Calculated properties

Pd2Ni intermetallic, (001) slab, about 12 Å thick ({110} on the underlying cubic axes), with Rh for the outermost Pd; hybrid DFT (HSE06); net magnetic moment μ 0.80 μ_B/atom
W2Co intermetallic (I4/mcm, no. 140), (100) face, 11.8 Å film; DFT (PBEsol); work function φ 4.49 eV